{"compound": "LaTa2Fe3", "space_group": "P4/mmm", "system": "(110) surface, 10.7 Å film", "method": "BEEF-vdW", "magnetic moment per atom [μB per atom]": 0.39}
{"compound": "Na2Fe2OSe2(100) surface", "space_group": "I4/mmm, No. 139", "system": "6.0 Å thick film", "method": "HSE06", "magnetic moment per atom [μB per atom]": 1.08}